Simulation summary

At the r²SCAN level, tetragonal Mn2Fe3Al4 in I4/mmm, tetragonal (spin polarization neglected) shows a V/N of 11.4 Å^3/atom.

At the r²SCAN level, Dy5Tl3 in P63/mcm shows an enthalpy of formation of -0.45 eV/atom.

According to r2SCAN+rVV10, averaged at 300 K, triclinic BiTaO4 in P-1, triclinic has a direction-averaged hole mass of 1.43 m0.

At the r2SCAN+D4 level, tetragonal TmBi2O4I in P4/mmm, tetragonal shows a volumetric mass density of 8.99 g/cm^3 and a signed distance to the hull of all other phases (positive above) of -46 meV per atom.